Q: What does PBE, from the Fermi surface give for C3 I7 Y6 (space group Cm)?
A: The average plasma frequency ω_p is 1.12 eV.

Task: estimate the r²SCAN result for Li2 Ni12 P7 (space group P6̄).
Answer: magnetization M 0.00 μ_B/atom